DFT results

At the r2SCAN+rVV10 level, triclinic C20H14CuO10 in P-1, triclinic shows a spin splitting between the valence band edges of 0.45 eV and an energy of the other spin channel's band edge above the conduction band minimum of 0.42 eV.

According to r2SCAN+U, monoclinic KNpO2(NO3)3 in C2/c, monoclinic has a spin splitting between the valence band edges of 0.50 eV and an energy of the other spin channel's band edge above the conduction band minimum of 0.52 eV.